{"compound": "CdMg3O4", "space_group": "Cm", "method": "PW91", "remark": "doubtful", "hole effective mass mh* harmonically averaged over directions [m_e]": 2.342}
{"compound": "H2FeO2", "system": "two-dimensional crystal", "method": "DFT (r2SCAN)", "remark": "without LO-TO splitting", "highest phonon wavenumber at q = 0 (without LO–TO splitting) [cm⁻¹]": 3848}
{"compound": "CuAu-I-type Ga2SbAs", "system": "biaxially strained by -1.6% in the (110) plane", "method": "DFT-PBE", "(110) out-of-plane strain [%]": 1.413}
{"compound": "Li3AgH8N4", "space_group": "I-4", "system": "biaxially strained by +1.5% in the (001) plane", "method": "DFT-PBEsol", "calculated bandgap [eV]": 1.75}
{"compound": "Zn2LiO3", "space_group": "C2/c", "system": "uniaxially strained by -2.4% along [010]", "method": "DFT-PBEsol", "calculated bandgap [eV]": 0.00}
{"compound": "MoW3O12", "space_group": "I4mm", "system": "under an applied pressure of 6 GPa", "method": "DFT (r2SCAN)", "volumetric change [%]": -3.413}
{"compound": "SbAlPAs", "space_group": "Pmn21", "method": "TPSS", "remark": "doubtful: it includes the strain energy of another functional's geometry", "heat of formation [eV/atom]": -0.08}
{"compound": "Co3V9Er2", "space_group": "Cmcm", "method": "DFT-PBE", "cell volume per atom [A^3/atom]": 14.9}
{"compound": "PtVS4", "space_group": "P2/m", "system": "under an applied pressure of 6 GPa", "method": "DFT-PBEsol", "cell parameter a [Å]": 4.842, "b-axis length [Å]": 3.341, "cell length c [Å]": 5.894, "volumetric mass density [g/cc]": 6.517, "mean nearest-neighbour distance [Å]": 2.344}
{"compound": "SnO", "system": "two-dimensional crystal, uniaxially strained by +4% along a shortest lattice vector", "method": "PBE+D3(BJ)", "CBM depth below vacuum [eV]": 2.43}
{"compound": "CaCl2-type VO2", "space_group": "Pnnm", "method": "DFT (r2SCAN)", "total magnetic moment per atom [Bohr magnetons per atom]": 0.33}
{"compound": "Ga3In2YSc3As9", "space_group": "P31m", "method": "MACE-MPA-0 (machine-learned potential)", "cell volume per atom [A^3/atom]": 21.4}